First-principles data

With MACE-MPA-0 (machine-learned potential), we obtain for Cd₅ZnS₂Se₄ (#157) a softest optical mode frequency at q = 0 (negative if unstable) of 38.32 1/cm. Calculations on Ba₄TeI₄ (#12) with PBEsol yield a softest optical mode frequency at q = 0 (negative if unstable) of 32.25 1/cm. Calculations on RbScGeCl₆ (#149) with PBEsol yield a softest optical mode frequency at q = 0 (negative if unstable) of 23.29 1/cm. With PBEsol, we obtain for Mg₃Pd₃Ga₂ (#63) a softest optical mode frequency at q = 0 (negative if unstable) of 29.25 1/cm. Calculations on CuIn₄ (#125) with PBEsol yield a softest optical mode frequency at q = 0 (negative if unstable) of 43.83 1/cm. With PBEsol, we obtain for KNa₂P (#59) a softest optical mode frequency at q = 0 (negative if unstable) of 48.21 1/cm. Calculations on Mg6In2N (Fm-3m) with PBEsol yield a softest optical mode frequency at q = 0 (negative if unstable) of 85.54 1/cm. Calculations on Nb5Co (Cmmm) with MACE-MPA-0 (machine-learned potential) yield a softest optical mode frequency at q = 0 (negative if unstable) of 103.4 1/cm. With PBEsol, we obtain for Hf₅In₃ (#123) a softest optical mode frequency at q = 0 (negative if unstable) of 42.65 1/cm. Calculations on MgSc₂Pt₂ (#127) with PBEsol yield a softest optical mode frequency at q = 0 (negative if unstable) of 47.46 1/cm. With PBEsol, we obtain for Pt7Ag6 (R-3m) a softest optical mode frequency at q = 0 (negative if unstable) of 25.69 1/cm. Calculations on NiAu₂ (#139) with MACE-MPA-0 (machine-learned potential) yield a softest optical mode frequency at q = 0 (negative if unstable) of 73.68 1/cm. Calculations on ScPtSn (#186) with PBEsol yield a softest optical mode frequency at q = 0 (negative if unstable) of 66.66 1/cm. Calculations on Zr3Ti2Zn (P4/mmm) with PBEsol yield a softest optical mode frequency at q = 0 (negative if unstable) of 74.77 1/cm. Calculations on La₃Pt₃Ni (#44) with PET-OMat-S (machine-learned potential) yield a softest optical mode frequency at q = 0 (negative if unstable) of 39.68 1/cm. Calculations on Pt₈Al (#139) with PBEsol yield a softest optical mode frequency at q = 0 (negative if unstable) of 89.90 1/cm. Calculations on Ta8Co (I4/mmm) with PET-OMat-S (machine-learned potential) yield a softest optical mode frequency at q = 0 (negative if unstable) of 83.93 1/cm. With MACE-MPA-0 (machine-learned potential), we obtain for SrCa₃Rh (#2) a softest optical mode frequency at q = 0 (negative if unstable) of 29.11 1/cm. Calculations on MgAgF₄ (#14) with PBEsol yield a softest optical mode frequency at q = 0 (negative if unstable) of 37.42 1/cm. With SevenNet-0 (machine-learned potential), we obtain for SrIrNiZn (R3m) a softest optical mode frequency at q = 0 (negative if unstable) of 72.69 1/cm. Calculations on PdAuAg (#5) with PBEsol yield a softest optical mode frequency at q = 0 (negative if unstable) of 78.24 1/cm. Calculations on Bi2InSbTe6 (Imm2) with MACE-MPA-0 (machine-learned potential) yield a softest optical mode frequency at q = 0 (negative if unstable) of 15.29 1/cm. With SevenNet-0 (machine-learned potential), we obtain for K₂HF (#166) a softest optical mode frequency at q = 0 (negative if unstable) of 91.99 1/cm. With PET-OMat-S (machine-learned potential), we obtain for Sc₃Cu₂Al (#123) a softest optical mode frequency at q = 0 (negative if unstable) of 95.79 1/cm.